SiC (carborundum) (space group #186), single Shockley fault with Zhdanov notation (4,2) on (0001), 6H crystal, layers counted towards the silicon face in Zhdanov notation, 3% elongation along the plane normal, stress kept at that value and its work included in the energy | PBEsol on r²SCAN geometries | step in an electron's potential energy across the fault (going towards the cation face) 0.000 eV
Si32P4O74 model of phosphosilicate glass with one phosphorus atom per eight silicon atoms, reaction P-O + NH3 → P-NH2 + H-O of one molecule with one P-O bond, at one 1.58 Å bond picked for a low product, with the attacked P bonded to 4 O, and the leaving O to 1 P and 1 Si at an angle of 147° to the bond, at the transition state | r²SCAN+rVV10 (remark: the glass is a bond-switching model; the highest of 2 saddles; the H passes by way of another atom; a higher saddle may lie on the way) | imaginary wavenumber with the rest of the glass held still 1341 cm-1 | distance from the attacked P to the leaving O 1.61 Å | distance from the attacked P to the molecule's N 1.86 Å | distance from the molecule's N to the transferred H 1.30 Å | distance from the leaving O to the transferred H 2.80 Å
Ru(0001) with a quarter monolayer of atomic oxygen adsorbed at hcp hollows in a (2×2) arrangement, F atom (bonded to 2 Ru of the surface) of reacted CF2 (split into CF (on Ru) and F (on Ru)), θ = 0.99 nm⁻² | r²SCAN ΔSCF on r²SCAN+rVV10 geometries (remark: not checked against measurements; other products may be lower) | core-level F 1s binding-energy shift (relative to F bonded to C in gaseous CF2, after adding the adsorbate-free surface's work function) -7.47 eV | initial-state part of the F 1s shift (relative to F bonded to C in gaseous CF2, after adding the adsorbate-free surface's work function) -2.64 eV | final-state (screening) part of the F 1s shift (relative to F bonded to C in gaseous CF2, after adding the adsorbate-free surface's work function) -4.83 eV
HfO2 (polar orthorhombic Pca2₁) doped with La on 18.8% of the cation sublattice and charge-balanced by vacancies on 4.69% of O sites, no applied stress, one SQS realization with cell contents Hf26La6O61 | HSE06 on r²SCAN+rVV10 geometries (remark: not checked against measurements; the polar phase is strongly distorted) | computed band gap (counting any defect levels) 5.23 eV
amorphous form of InGaZnO4, O atom (bonded to 4 In; 3.94 Å from the defect) at interstitial H (charge -1; as H on metal; nearest metals Ga at 1.6 Å, Zn at 2.0 Å, Ga at 2.8 Å, In at 3.0 Å and Ga at 3.3 Å) | HSE06 on r²SCAN geometries (remark: such values missed their lab check; a learned potential made the glass; usually not the lowest form at this charge; includes a lasting rearrangement of the glass) | quadrupole coupling C_Q of ¹⁷O -2.82 MHz
gaseous AlCl(NH2), name: amidochloroaluminium | ωB97M-V//ωB97X-D3(BJ) | Al 3s share of the extra electron's orbital in the relaxed anion 52 % | Al 3p share of the extra electron's orbital in the relaxed anion 24 % | Cl 3p share of the extra electron's orbital in the relaxed anion 9 % | share of the extra electron's orbital in the relaxed anion that lies outside the free atoms' occupied shells 6 % | root-mean-square radius of the extra electron's orbital in the relaxed anion 2.0 Å
a-HfO2 surface, OH coverage 6.7 nm⁻², etch step *Hf + *OH + HBr(g) → *Hf-Br + H2O(g) (HBr turning OH into H2O), periodic surface cell, 1.19 nm² in area | r²SCAN+rVV10 (remark: one patch of a glass that a learned potential made) | zero-point correction to the adsorption energy before reaction 0.03 eV | zero-point correction to the reaction energy (from the separated reactants to the separated products) 0.05 eV
the gas-phase dissociative ionization e⁻ + GeMe(vinyl) → GeMe⁺ + C2H3 + 2 e⁻ | ωB97M-V//ωB97X-D3(BJ) (remark: not checked against measurements) | thermochemical threshold energy at 0 K 10.08 eV